otherwise hydrogen-terminated Si(001)-2×1 surface, reaction B(CH3)3(g) → B(CH3)2* + CH3* (dissociative adsorption) at the two atoms of one dimer (bare Si and bare Si), 2.36 nm² supercell
functional: rev-vdW-DF2//r2SCAN+rVV10
remark: not checked against measurements
adsorption energy before reaction (negative if bound): -0.48 eV
reaction energy (from the separated reactants to the product): -2.07 eV

H-covered Ge(111), reaction GeH3(g) + H* → GeH4(g) (abstraction by a radical) at a surface Ge atom, 1.25 nm² surface cell
functional: HSE06-D3(BJ)//r2SCAN+rVV10 with a ωB97M-V cluster correction
remark: not checked against measurements
adsorption energy before reaction (negative if bound): -0.23 eV
reaction energy (from the separated reactants to the separated products): -0.58 eV
reaction energy (from the separated reactants to the adsorbed products, before desorption): -0.77 eV
desorption energy of the gaseous product: 0.19 eV

hydroxylated (101) surface of α-cristobalite SiO$_2$, 4.9 OH nm⁻², all single silanols, reaction O-MoCl4* + H2O → O-MoCl3(OH)* + HCl (co-reactant's ligand exchange; following O-H* + MoCl5 → O-MoCl4* + HCl; the grafted Mo is bonded to one O of the surface), 1.63 nm² surface cell
functional: HSE06-D3(BJ)//r2SCAN+rVV10
remark: not checked against measurements
adsorption energy before reaction (negative if bound): -0.98 eV
reaction energy (from the separated reactants to the separated products): 0.22 eV
reaction energy (from the separated reactants to the separated products, at the best site found): 0.06 eV
reaction energy (from the separated reactants to the adsorbed products, before desorption): -0.27 eV
desorption energy of the gaseous product: 0.49 eV

4H-SiC(11-20) with H on all other sites, reaction SiHCl3(g) → SiHCl2* + Cl* (dissociative adsorption; SiHCl2 goes to the C atom and Cl to the Si atom) at two bonded surface atoms (bare Si and bare C), 1.07 nm² surface cell
functional: HSE06-D3(BJ)//r2SCAN+rVV10
remark: not checked against measurements
adsorption energy before reaction (negative if bound): -0.71 eV
reaction energy (from the separated reactants to the product): -2.81 eV

Cl:Si(001)-2×1, reaction AsH3(g) + Cl* → AsH2* + HCl(g) (exchange with a surface group; the two bonds swap partners) at a surface Ge atom next to Si, 2.36 nm² supercell
functional: rev-vdW-DF2//r2SCAN+rVV10
remark: not checked against measurements
adsorption energy before reaction (negative if bound): -0.14 eV
reaction energy (from the separated reactants to the separated products): -0.02 eV
reaction energy (from the separated reactants to the adsorbed products, before desorption): 0.15 eV

(0001)-oriented β-Si$_3$N$_4$ capped with F and NH at respective areal densities of 6.0 and 6.0 per nm², etch step (*N)2(*NH)SiF + CH3F(g) → (*N)2SiF2 + *NH(CH3) (CH3F breaking the Si-N back bond (to *NH)), 1.50 nm² surface cell
functional: RPBE//r2SCAN+rVV10
remark: not checked against measurements
adsorption energy before reaction (negative if bound): 0.08 eV
reaction energy (from the separated reactants to the product): 2.95 eV

a-HfO$_2$ with an areal fluorine density of 6.7×10¹⁴ cm⁻², ligand transfer F* + SiCl4 → Cl* + SiFCl3, which hands Cl to a top Hf atom (originally bonded to 5 F and 1 O), 1.19 nm² surface cell
functional: ωB97M-V//r2SCAN+rVV10
remark: not checked against measurements; one patch of a glass that a learned potential made; the surface is metastable, as it has a lower form
adsorption energy before reaction (negative if bound): -0.69 eV
reaction energy (from the separated reactants to the separated products): -0.30 eV
reaction energy (from the separated reactants to the adsorbed products, before desorption): -0.69 eV
desorption energy of the gaseous product: 0.39 eV